Simulation summary

compound & case & theory & result \\
\hline
B1 ScS & (110) plane strained biaxially by +1.5%, remaining dimensions unchanged & DFT-r2SCAN & lowest optical phonon frequency at Γ (imaginary shown as negative) 286.1 cm^-1 \\
SnSb2Te4 & sheet, +6% uniaxial strain in its plane, at right angles to a shortest lattice vector, other dimensions held & DFT (LDA) & IP 5.2 eV \\